At the GGA-PBE level, K2PdF4 in I4/mmm (-3% biaxial strain in the (001) plane) shows an electronic density of states near the Fermi level (within about 0.2 eV) of 0.269 states/eV per atom, a strain energy of 8.635 meV per atom and a ⟨σ$_∥$⟩ (tension positive) of -2.313 GPa.